| Compound | Space group | System | Method | Remark | Result |
|---|---|---|---|---|---|
| LaLuO3 | P3m1 | - | GGA-PBEsol | - | length of lattice vector a 3.748 Å; cell parameter along the c axis 5.873 Å; ρ 8.412 g/cm^3; mean NN distance 2.270 Å; d_min(Lu–first shell) 2.143 Å; longest Lu–X distance (X = first-shell neighbor) 2.196 Å |
| cubic tungsten trioxide | - | uniaxial strain ε = +2.4% along [111] | MACE-MPA-0 (machine-learned potential) | - | minimum optical phonon frequency ω_min at the Γ point (imaginary modes negative) -131.0 cm⁻¹ |
| Mg2SnO4 (magnesium orthostannate) | Pbam, #55 | - | GGA-PBE | - | compression modulus 131 GPa |
| rhombohedral BaTiO3 | R3m | - | GGA-PBE | doubtful: it includes the strain energy of another functional's geometry | energy difference ΔE with respect to the P4mm phase -1.70 meV/atom |
| Ba2 O6 Sn1 Ti1 | P4/mmm, #123 | -2.25% (001) biaxial strain, out-of-plane dimension fixed | GGA-PBEsol | - | mean NN distance 2.129 Å; d_min(Ti–first shell) 1.921 Å; longest Ti–X distance (X = first-shell neighbor) 2.031 Å |
| ReAsF | P-6m2 | at 0.5 GPa | optB86b-vdW | - | N(E) within ~0.2 eV of EF 0.723 states/eV per atom |
| Sc3InO6 | R3 | - | GGA-PBE | - | length of lattice vector a 5.418 Å; cell parameter along the c axis 14.51 Å; ρ 4.670 g/cm^3; mean NN distance 2.087 Å |
| Si2 Ta1 Ti1 | Pmm2, #25 | - | GGA-PBEsol | - | N(E) within ~0.2 eV of EF 0.553 states/eV per atom; average Fermi velocity 4.942 10⁵ m/s |